Calculated properties

Formula, Space group, System, Method, Remark, Result
a-In-Zn-O (cation ratio In:Zn = 2:1), -, "In atom (bonded to 6 O; 2.53 Å from the defect) at interstitial H (charge -1; as a hydroxyl; nearest metals In at 2.2 Å, In at 2.5 Å, Zn at 2.5 Å, In at 2.9 Å and Zn at 3.2 Å)", DFT-r2SCAN, "not checked against measurements; a learned potential made the glass; it may ionize in a larger cell; metals trap two of the electrons, and in HSE06 such forms are almost never as stable as charge +1; without the cell's charged background, about 0.2 eV higher per unit of positive charge; with the core hole its sign may differ", "initial-state contribution to the In 1s binding energy shift from the average over In atoms in the defect-free film 0.21 eV; In 1s binding energy shift in the initial-state approximation, relative to the same atom without the defect 0.06 eV"
"tetragonal P42/nmc phase of Hf₀.₅Zr₀.₅O₂ with Sr on 3.12% of the cation sublattice, 1.56% of O sites vacant for charge compensation and a further 3.12% vacant without compensation", -, "fully relaxed, single Zr₁₆Hf₁₅SrO₆₁ SQS", DFT-r2SCAN, "not checked against measurements; the tetragonal cell is distorted, and is tetragonal only on average", shortest edge length of the pseudo-cubic unit cell 5.101 angstrom; intermediate pseudo-cubic cell parameter 5.106 angstrom; longest edge of the pseudocubic cell 5.168 angstrom
"Si(100) 2×1 with both atoms of every dimer bearing one Br, and F in place of 0.8 Br per nm²", -, "removal of one surface atom as SiF(g), 1.18 nm² surface cell", HSE06//r2SCAN+rVV10, not checked against measurements; an upper bound, "E_removal (easiest site found, any ligands from the surface) 6.01 eV"
Ge, -, "Pd_Ge, μ_tot(q = -1) = 1 μB, μ_tot(q = -2) = 0 μB", HISS, the spin is unsure; such values missed their lab check, PL band width W(0 K) for electron capture by the -1 state 0.07 eV
gas-phase ligand exchange Hf(N(CH3)2)4 + AlCl3 → Hf(N(CH3)2)3Cl + Al(N(CH3)2)Cl2, -, -, PBE0-D3(BJ)//ωB97X-D3(BJ), not checked against measurements, molar reaction enthalpy ΔrH at T = 298 K -65.5 kJ mol⁻¹
amorphous TiSi2O6, -, "reaction Ti-O + NH3 → Ti-NH2 + H-O of one molecule with one Ti-O bond, at one 1.79 Å bond picked as typical, with the attacked Ti bonded to 5 O, and the leaving O to 2 Ti at an angle of 120° to the bond", rev-vdW-DF2 on r2SCAN+rVV10 geometries, "barely checked against measurements; a learned potential made the glass; other bonds change too; probably about 0.2 eV too low, to judge by coupled cluster on molecules; the search is unsure in glasses with a metal; the attacked bond doesn't fully break; a higher saddle may lie on the way", E_act with respect to the molecule's most favorable state next to the bond 1.70 eV
4H-SiC, P63mc, "vanadium (V, which isn't a vacancy) on Si's site next to interstitial H, 4H polytype, charge -2, spin 1, on the quasi-cubic site of Si, about Cs symmetry, nucleus: Si with 4 C at 1.83 to 1.93 Å and 1 H at 1.87 Å, 2.94 Å from the atom with the most spin, mean of 2 alike", DFT-HSE06, the isotropic part lacks core polarization, A_iso(²⁹Si) -17.5 MHz; axial spin-dipolar term b of the ²⁹Si A-tensor (A∥ = a_iso + 2b) -0.76 MHz
baddeleyite (ZrO₂), -, "Mn_Zr, charge 0, spin 3/2, about C1 symmetry, nucleus: Zr with 7 O at 2.04 to 2.26 Å, 3.12 Å from the atom with the most spin", r2SCAN on HSE06 geometries, -, atomic spin population (Voronoi partitioning) 0.004 electrons
Hf, P63/mmc, Rh on Hf's site at the I2 stacking fault on (0001), RPBE on r2SCAN geometries, not checked against measurements; a lower structure may be missing, "E_seg at the site nearest the fault plane, negative for binding -0.079 eV; E_seg at the most stable site near the fault, negative for binding -0.144 eV"
beta-Ga2O3, C2/m, "Mo on Ga's site, charge 0, spin 3/2, on the Ga site with 6 O at a mean 2.00 Å, about Cs symmetry, nucleus: Ga with 4 O at 1.82 to 1.86 Å, 3.4 Å from the atom with the most spin, mean of 2 alike", DFT-HSE06, -, CQ(⁶⁹Ga) 18.5 MHz; quadrupole asymmetry parameter 0.58; atomic spin population (Voronoi partitioning) 0.004 electrons; s-orbital spin population in the atom's PAW sphere 0.003 electrons; site-projected net spin of p character (PAW sphere) 0.002 electrons; atomic d spin population ρd (PAW sphere) 0.001 electrons
Pb single atom on defective free-standing 1H-WSe₂ monolayer with a four-atom vacancy (1 W + 3 neighbouring Se) cut from the upper side, -, -, HSE06+rVV10 on r2SCAN+rVV10 geometries, not checked against measurements; leaving the opening costs more, "Ea for penetration of the sheet from above, from the landing site 1.15 eV; Eb(bottom→top) through the sheet, referenced to the landing site 1.13 eV; permeation barrier across the sheet, referenced to the lowest-energy site 1.26 eV"
Re, "P6₃/mmc, No. 194", La_Re, optB86b-vdW on r2SCAN geometries, not checked against measurements; may not be converged with the cell's size, La defect formation energy (reference: elemental bulk La) 3.77 eV